{"formula": "CrF6Sn", "sg": "I4/mmm, No. 139", "xc": "r2SCAN+U", "D_calc [g/cm3]": 3.53, "ΔE vs. competing phases [meV atom⁻¹]": 121}
{"formula": "GdMg2Cu3", "sg": "P4/mmm", "xc": "DFT-r2SCAN", "D_calc [g/cm3]": 6.39, "ΔE vs. competing phases [meV atom⁻¹]": 115, "energy of cohesion [eV per atom]": 3.24, "total DOS at the Fermi energy [per eV per atom]": 0.49}
{"formula": "Mn3Fe5Co8", "sg": "P4/mmm", "xc": "DFT-r2SCAN", "D_calc [g/cm3]": 8.24, "ΔE vs. competing phases [meV atom⁻¹]": 0, "energy of cohesion [eV per atom]": 4.65, "total DOS at the Fermi energy [per eV per atom]": 0.20}
{"formula": "CrF6Mn", "sg": "P-1, No. 2", "xc": "r2SCAN+U", "D_calc [g/cm3]": 3.86}
{"formula": "HRhScSi", "sg": "Pnma, No. 62", "xc": "DFT-r2SCAN", "D_calc [g/cm3]": 6.01, "energy of cohesion [eV per atom]": 4.99, "total DOS at the Fermi energy [per eV per atom]": 0.53}
{"formula": "CoFeMnP", "sg": "F-43m, No. 216", "xc": "DFT-r2SCAN", "D_calc [g/cm3]": 7.85, "ΔE vs. competing phases [meV atom⁻¹]": 262, "energy of cohesion [eV per atom]": 4.24, "total DOS at the Fermi energy [per eV per atom]": 0.35}
{"formula": "RbSb4TlZn4", "sg": "I4, No. 79", "xc": "DFT-r2SCAN", "D_calc [g/cm3]": 6.43, "ΔE vs. competing phases [meV atom⁻¹]": 36, "energy of cohesion [eV per atom]": 2.06, "total DOS at the Fermi energy [per eV per atom]": 0.50}
{"formula": "MnNdSi", "sg": "P4/nmm, No. 129", "xc": "DFT-r2SCAN", "D_calc [g/cm3]": 5.99, "ΔE vs. competing phases [meV atom⁻¹]": -61, "total DOS at the Fermi energy [per eV per atom]": 0.18}
{"formula": "BrCr2CuSe3", "sg": "Ima2, No. 46", "xc": "DFT-r2SCAN", "D_calc [g/cm3]": 5.52, "energy of cohesion [eV per atom]": 3.58}
{"formula": "Br5CsK4", "sg": "Immm, No. 71", "xc": "r2SCAN+rVV10", "D_calc [g/cm3]": 3.05, "ΔE vs. competing phases [meV atom⁻¹]": 24, "energy of cohesion [eV per atom]": 3.16}
{"formula": "Co3NiTa2", "sg": "R-3m, No. 166", "xc": "DFT-r2SCAN", "D_calc [g/cm3]": 12.89, "ΔE vs. competing phases [meV atom⁻¹]": 58, "energy of cohesion [eV per atom]": 5.93, "total DOS at the Fermi energy [per eV per atom]": 0.90}
{"formula": "Li2Mn3O6", "sg": "C2/m, No. 12", "xc": "DFT-r2SCAN", "D_calc [g/cm3]": 4.25, "ΔE vs. competing phases [meV atom⁻¹]": 32, "energy of cohesion [eV per atom]": 4.86}
{"formula": "Cl6Cs2CuMn", "sg": "C2/m, No. 12", "xc": "r2SCAN+U+rVV10", "D_calc [g/cm3]": 3.66, "ΔE vs. competing phases [meV atom⁻¹]": 6}
{"formula": "PSOF7", "sg": "P1", "xc": "r2SCAN+D4", "D_calc [g/cm3]": 2.43, "ΔE vs. competing phases [meV atom⁻¹]": 20}
{"formula": "Mg4P2Te", "sg": "Fd-3m", "xc": "DFT-r2SCAN", "D_calc [g/cm3]": 2.75, "ΔE vs. competing phases [meV atom⁻¹]": 11, "energy of cohesion [eV per atom]": 3.15}
{"formula": "Cs3SrTlPb3", "sg": "P21/m", "xc": "DFT-r2SCAN", "D_calc [g/cm3]": 5.68, "ΔE vs. competing phases [meV atom⁻¹]": 43, "energy of cohesion [eV per atom]": 2.19}